Computed values

compound; space group; system; theory; remark; result
P on S's site in free-standing monolayer MoS2 (2H) under 2% biaxial compression; -; -; hybrid DFT (HSE06); such sites, shapes and spins missed their lab check; "distance from the P atom to its nearest neighbour, Mo (charge -1) 2.42 Å; Bader charge of the P atom (charge -1) -0.42 e"
theta-Al2O3; C2/m; Ga on Al's site next to Mg on Al's site, charge 0, spin 1/2, on the Al site with 4 O at a mean 1.77 Å and the Al site with 6 O at a mean 1.93 Å, about C1 symmetry, nucleus: Mg with 6 O at 1.96 to 2.13 Å, part of the defect, 2.13 Å from the atom with the most spin; PBEsol on HSE06 geometries; "HSE06, which gave the structure, may spread the hole too far; the isotropic part lacks core polarization"; "isotropic ²⁵Mg hyperfine coupling a 1.46 MHz; axial ²⁵Mg hyperfine coupling b (A∥ = a + 2b) -0.11 MHz"
HfO2(-111) (monoclinic, fluorinated, 18.3 F/nm²); -; one impact of a neutral 25 eV Ar atom, impact at θi = 55°, aimed 1.85 Å off F lying 1.2 Å above the top and 0.91 Å off F lying 0.9 Å above the top, slab held at 0 K, depths counted downward from the highest host atom, negative above it; r2SCAN molecular dynamics; one trajectory, not a mean; distance from the projectile to its nearest atom (at 165.5 fs) 3.53 Å
W(110) covered by half a monolayer of O in 3-fold hollow sites with (2×1) periodicity; -; band of the antisymmetric C-H stretch of CH3 bonded to N (3 modes per cell) at the reacting site after the step SiMe3(NMe2) → SiMe3* + NMe2*, cell covering 1.1 square nanometres; DFT-PBEsol; "such values missed their lab check in r2SCAN+rVV10; the product may have lower forms"; harmonic wavenumber (intensity-weighted mean) 2982 cm-1